First-principles data

optB88-vdW run on Sb2AsS2 [C2/m], neutral As vacancy, 30-atom cell, from the pure elements (remark: doubtful: it includes the strain energy of another functional's geometry) finished: defect formation energy = 1.42 eV
PET-OMat-S (machine-learned potential) run on orthorhombic InAl3Sb4 [Amm2, orthorhombic], neutral antisite antimony on the aluminum sublattice (SbAl) (site 2 of 2), 32-atom cell, from the pure elements finished: defect formation energy = 1.33 eV
MACE-MPA-0+D3(BJ) (machine-learned potential) run on BiSbTe3 [C2/m], neutral Te-on-Sb antisite, 30-atom cell, from the pure elements finished: defect formation energy = 0.63 eV
MACE-MPA-0 (machine-learned potential) run on Ga2AlPAs2 [Imm2], neutral Ga-on-Al antisite, 30-atom cell, from the pure elements finished: defect formation energy = 0.33 eV
PBE+D3 run on rhombohedral Si2CGe [R3m, rhombohedral], neutral antisite germanium on the silicon sublattice (GeSi) (site 3 of 4), 32-atom cell, from the pure elements (remark: doubtful: it includes the strain energy of another functional's geometry) finished: defect formation energy = 0.60 eV
PET-OMat-S (machine-learned potential) run on α-NaFeO2-type SrHfN2 [R-3m, rhombohedral], neutral hafnium vacancy (VHf), 28-atom cell, from the pure elements finished: defect formation energy = 10.75 eV
r2SCAN meta-GGA run on InGa3Sb3As [Amm2], neutral Cu interstitial, 32-atom cell, from the pure elements finished: defect formation energy = 1.39 eV
RPBE run on tetragonal iron trigallide [P42/mnm, tetragonal], neutral iron vacancy (VFe), 32-atom cell, Ga-rich (remark: doubtful: it includes the strain energy of another functional's geometry) finished: defect formation energy = 1.04 eV
PET-OMat-S (machine-learned potential) run on trigonal In2GaAs3 [P3m1, trigonal], neutral indium vacancy (VIn) (site 2 of 2), 24-atom cell, from the pure elements finished: defect formation energy = 2.91 eV
r2SCAN meta-GGA run on C49 zirconium disilicide, neutral zirconium vacancy (VZr), 30-atom cell, Si-rich finished: defect formation energy = 2.05 eV
DFT-LDA run on Sc2YAlO6 [Cm], neutral Y-on-Sc antisite (site 1 of 2), 30-atom cell, from the pure elements (remark: doubtful: it includes the strain energy of another functional's geometry) finished: defect formation energy = 0.32 eV
r2SCAN+rVV10 run on TaMoS2Te2 [P-6m2], neutral O interstitial, 24-atom cell, from the pure elements (remark: doubtful: it includes the strain energy of another functional's geometry) finished: defect formation energy = -0.59 eV